clean anatase-TiO2(101) slab, N atom (bonded to H and 2 C, and to Ti of the surface) of intact adsorbed HNMe2, surface coverage 0.86 nm⁻² by r²SCAN+rVV10 => bond length N-H 1.02 Å, bond length N-C 1.47 Å, bond length N-Ti (to the surface) 2.29 Å, height above the adsorbate-free surface's top heavy atom 1.4 Å
bare Ge(100), with buckled dimers (p(2×2)), N atom (bonded to H, N and C) of intact adsorbed benzotriazole, coverage 0.78 per nm² by r²SCAN+rVV10 => bond length N-H 1.03 Å, bond length N-N 1.32 Å, bond length N-C 1.36 Å, height above the adsorbate-free surface's top heavy atom 2.0 Å
β-Si3N4(0001) with 6.0 NH2 and 6.0 NH per nm², surface N atom (bonded to H and Si, and to N of the adsorbate; level with the adsorbate-free surface's top heavy atom) beside reacted atomic N (turned into NH (with H from the slab, on N)), coverage 0.67 per nm² by r²SCAN+rVV10 (remark: other products may be lower) => bond length N-H 1.02 Å, bond length N-Si 1.76 Å, bond length N-N (to the adsorbate) 1.35 Å
zinc-blende GaP (F-43m), N on P's site next to interstitial H, charge +1, C3v symmetry by r²SCAN => bond length N-H (at the defect, 64-site cell, one k-point) 1.025 Å, net spin moment 0 μB